Calculated properties

Ba2TaNbO7 (Amm2) was studied in SevenNet-l3i5 (machine-learned potential) (remark: without LO-TO splitting), where its highest-frequency Γ mode without LO–TO splitting equals 827 cm^-1.
tetragonal GaZnAg2Pd4 (P4/mmm) was studied in DFT-PBEsol (remark: without LO-TO splitting), where its highest-frequency Γ mode without LO–TO splitting equals 231 cm^-1.